Calculated properties

amorphous HfO2 between TiN(001) electrodes, N vacancy (in the electrode's outer plane; nearest its centre are Ti at 2.1 Å, Ti at 2.3 Å and Ti at 2.3 Å) in a stack; PBEsol on r²SCAN geometries (remark: atoms' shifts narrowly missed their lab check; one small model of the interface; the stack has a lower, rebuilt form); defect-induced Ti 2p BE shift in the initial-state approximation (one atom, 2.1 Å from the defect center): -0.12 eV; mean initial-state Ti 2p core-electron binding energy shift (ΔCEBE) induced by the defect on 2 atoms lying 2.3 Å from its centre, the lower in value of 2 classes at that radius: -0.29 eV; defect-induced Ti 2p XPS binding energy shift in the initial-state approximation, averaged over the 2 atoms forming the higher-valued of 2 sets located 2.3 Å from the center of the defect: -0.24 eV; mean initial-state N 1s core-electron binding energy shift (ΔCEBE) induced by the defect on 4 atoms lying 2.9 Å from its centre, the lower in value of 2 classes at that radius: 0.03 eV; initial-state ΔBE(N 1s) due to the defect (single atom, higher ΔBE of 2 site types 2.9 Å from defect center): 0.16 eV; defect-induced O 1s core-level binding energy shift (initial-state approximation, mean of 2 atoms at 2.9 Å from the defect centre): 0.14 eV